Simulation summary

1. B2 CoFe in Pm3̄m, #221, -0.8% uniaxial strain along [001]: HSE12s average DOS within approximately ±0.2 eV of the Fermi level 0.117 states/eV per atom, spin polarization near the Fermi level 97.90 %, largest atomic spin magnetic moment 3.449 μB; vs experimental value: unstrained Fe0.5Co0.5 (B2, Pm-3m): ordered moment = 3 μB (for Fe, ordered alloy, approximate value, polarised neutron diffraction)
2. AuCuFe₂O₄ in P6̄m2, #187, -1.2% biaxial strain in the (0001) plane: r2SCAN meta-GGA average DOS within approximately ±0.2 eV of the Fermi level 0.237 states/eV per atom, spin polarization near the Fermi level -56.31 %, largest atomic spin magnetic moment 4.089 μB, strain energy per atom 3.064 meV atom⁻¹, average of the two in-plane principal stresses (tension taken as positive) -3.070 GPa
3. NbRuCu in I4mm, #107: AM05 average DOS within approximately ±0.2 eV of the Fermi level 0.738 states/eV per atom, Fermi velocity averaged over the Fermi surface 2.050 10⁵ m/s
4. WMo₂ReS₈, sheet, -2% uniaxial strain along a shortest lattice vector: DFT-LDA average DOS within approximately ±0.2 eV of the Fermi level 0.557 states/eV per atom